At the MS2 level, STe₂Zn₃ (C222, orthorhombic) (remark: doubtful: it includes the strain energy of another functional's geometry) shows a formation energy of -0.35 eV per atom.
According to DFT (r2SCAN), N₅Ti₄ (I4/m, tetragonal) has a formation energy of -1.77 eV per atom.
At the DFT (r2SCAN) level, Ag₄CuIn₃ (P2/m, monoclinic) (remark: doubtful: it includes the strain energy of another functional's geometry) shows a formation energy of 0.03 eV per atom.
At the DFT-PBEsol level, Al₂C₂CrV₃ (P3m1, trigonal) shows a formation energy of -0.47 eV per atom.
According to DFT (r2SCAN), Mn₄Pt₇ (P1̄, triclinic) (remark: not the ground state) has a formation energy of -0.51 eV per atom.
At the r²SCAN+D3(BJ) level, InGaCl6 (C2) shows a formation energy of -1.38 eV per atom.
At the rev-vdW-DF2 level, BiPbTe₃ (P3̄1m, trigonal) shows a formation energy of -0.05 eV per atom.
According to DFT (r2SCAN), CoCu₃ (I4/mmm, tetragonal) has a formation energy of 0.12 eV per atom.
At the r²SCAN+SOC level, Hf₃Rh (Cmcm, orthorhombic) shows a formation energy of -0.37 eV per atom.
At the DFT-PBEsol level, B₂CaFe₂ (I4/mmm, tetragonal) shows a formation energy of -0.28 eV per atom.
At the DFT (r2SCAN) level, Li₂S₂SiTe₂Zn (C2, monoclinic) shows a formation energy of -0.87 eV per atom.
According to PET-OMat-S (machine-learned potential), cobalt digermanide (CoGe₂) (I4/mcm, tetragonal) has a formation energy of -0.13 eV per atom.
At the PET-OMat-S (machine-learned potential) level, AsCd₆Na₃P₅Rb₃ (P31m, trigonal) shows a formation energy of -0.32 eV per atom.
At the OFR2 level, HgSnSe (P3m1) shows a formation energy of -0.23 eV per atom.
According to TM, TlBiS2 (R3m) has a formation energy of -0.47 eV per atom.
At the hybrid DFT (HSE06) level, manganese diboride (MnB₂) (P6/mmm, hexagonal) (remark: doubtful: it includes the strain energy of another functional's geometry) shows a formation energy of -0.15 eV per atom. As measured, it has a formation enthalpy of -94.14 kJ/mol, or -0.3252 eV/atom (298 K).